Simulation summary

Cr substituting for W (next to 12 Al) in W2CuAl5 [Cmmm] (under +1.6% of biaxial strain in the (110) plane, 25% Cr) was studied in DFT-LDA, where its electronic DOS in a window of about ±0.4 eV centered on the Fermi energy equals 0.306 states/eV per atom, its spin polarization near the Fermi level equals 6.42 %, its cell spin magnetic moment equals 0.145 Bohr magnetons and its maximum atom-resolved spin moment equals 0.200 Bohr magnetons.
Within r²SCAN, a W dopant on a Mo site (W_Mo) in molybdenum monoboride [C2/c, monoclinic] (substituted fraction x = 1/14) is found to have an electronic DOS in a window of about ±0.4 eV centered on the Fermi energy of 0.407 states/eV per atom.
Within DFT-LDA, a neutral La vacancy (V_La) in Cu3Au-type La3In (32-atom supercell) is found to have an electronic DOS in a window of about ±0.4 eV centered on the Fermi energy of 1.230 states/eV per atom.
A Sb dopant on a Se site (Sb_Se) (site 1 of 3) in ordered GeS0.5Se1.5 [P3m1, trigonal] (substituted fraction x = 1/12) was studied in r²SCAN, where its electronic DOS in a window of about ±0.4 eV centered on the Fermi energy equals 0.309 states/eV per atom.
Si4CGe3 [Cm, monoclinic] was studied in GFN1-xTB (tight binding), where its electronic DOS in a window of about ±0.4 eV centered on the Fermi energy equals 0.091 states/eV per atom.
A neutral Zr vacancy (V_Zr) in a sheet of YZrCl2 (yttrium zirconium chloride) (36-atom supercell) was studied in r²SCAN, where its electronic DOS in a window of about ±0.4 eV centered on the Fermi energy equals 0.625 states/eV per atom.
Au2Hg6SO3 [Pmm2] was studied in DFT-LDA, where its electronic DOS in a window of about ±0.4 eV centered on the Fermi energy equals 0.357 states/eV per atom.
Within DFT-LDA, a B dopant on a Sn site (B_Sn) in ordered Sn0.375Si0.125Ge0.5 [P-43m, cubic] (substituted fraction x = 1/12) (remark: doubtful) is found to have an electronic DOS in a window of about ±0.4 eV centered on the Fermi energy of 0.126 states/eV per atom.
Within GGA-PBEsol, a Na dopant on a Sr site (Na_Sr) in BaSrGa3Al intermetallic [P3m1, trigonal] (substituted fraction x = 1/4) is found to have an electronic DOS in a window of about ±0.4 eV centered on the Fermi energy of 0.573 states/eV per atom.
A neutral Ru-on-Ir antisite (Ru_Ir) in RuIrO4 (ruthenium iridium oxide) [P-421m, tetragonal] (24-atom supercell) was studied in TPSS, where its electronic DOS in a window of about ±0.4 eV centered on the Fermi energy equals 0.497 states/eV per atom.
Within vdW-DF-cx, a neutral Sr-on-Pd antisite (Sr_Pd) in SrPd3O4 (strontium palladium oxide) [Pm-3n, cubic] (32-atom supercell) is found to have an electronic DOS in a window of about ±0.4 eV centered on the Fermi energy of 0.203 states/eV per atom.
An As dopant on a Se site (As_Se) (site 6 of 6) in SnPt3S2Se6 [P3m1, trigonal] (substituted fraction x = 1/24) was studied in r²SCAN, where its electronic DOS in a window of about ±0.4 eV centered on the Fermi energy equals 0.149 states/eV per atom.
Within GGA-PBEsol, Sn substituting for Bi in CaCdBiF [P4/nmm] (1 in 8) is found to have an electronic DOS in a window of about ±0.4 eV centered on the Fermi energy of 0.118 states/eV per atom.
A neutral Zr vacancy (V_Zr) (site 2 of 2) in ordered Hf0.2Zr0.8N [C2/m, monoclinic] (30-atom supercell) was studied in GGA-PBE, where its electronic DOS in a window of about ±0.4 eV centered on the Fermi energy equals 0.276 states/eV per atom.
AuCuAl4 intermetallic [Cmme, orthorhombic] was studied in DFT-LDA (remark: doubtful), where its electronic DOS in a window of about ±0.4 eV centered on the Fermi energy equals 0.329 states/eV per atom.
FeSiAs [F-43m, cubic] was studied in revTPSS (remark: doubtful), where its electronic DOS in a window of about ±0.4 eV centered on the Fermi energy equals 0.632 states/eV per atom.